When BaHfO6PbZr in Pmmm, no. 47 (uniaxial [010] strain of -2%) is calculated with MACE-MPA-0+D3(BJ) (machine-learned potential), the total energy per atom referenced to zero strain is 3.958 meV per atom and the axial stress under uniaxial loading (tensile positive) is -4.327 GPa.

When KWO3 in Pm-3m is calculated with r2SCAN+D3(BJ), the density of states N(E) averaged over approximately EF ± 0.2 eV is 0.199 states/eV per atom.

We ran EAM (force field) on WTi2 in I4/mmm (+0.75% biaxial strain in the (001) plane) and found that its average volume per atom is 17.0 Å^3/atom.

We ran SevenNet-l3i5 (machine-learned potential) on Ge5SiSn2 in P3m1, no. 156 (+2.25% [11-20]/[1-100] shear strain) and found that its total energy per atom referenced to zero strain is 0.909 meV per atom and its shear stress is 0.497 GPa.

When unstrained AlLaO3 (rhombohedral perovskite, R-3c) is measured, the density is 6.51 g/cm³. We ran PBEsol on cubic AlLaO3 (uniaxial [110] strain of -1.5%) and found that its density is 6.678 g/cm³, its average distance from each atom to its closest neighbor is 2.028 Å, its minimum first-shell distance around La is 2.627 Å, its maximum first-shell La–neighbour separation r_max is 2.671 Å and its ⟨ε⊥⟩ is 0.338 %.

In the lab, AlN (P63mc) shows a band gap of 6.2 eV (wurtzite, 300 K, direct). We ran AM05 on AlN and found that its calculated direct gap Eg,dir is 4.230 eV.

We ran PBEsol on AlInO3 in C2/m, no. 12 (uniaxial [001] strain of +3%) and found that its cell parameter a is 12.73 Å, its lattice parameter b is 3.159 Å, its c lattice constant is 6.102 Å, its density is 5.264 g/cm³, its average distance from each atom to its closest neighbor is 1.855 Å and its minimum first-shell distance around Al is 1.771 Å.

When In5Sn in R32, no. 155 is calculated with MACE-MPA-0 (machine-learned potential), the average volume per atom is 27.4 Å^3/atom.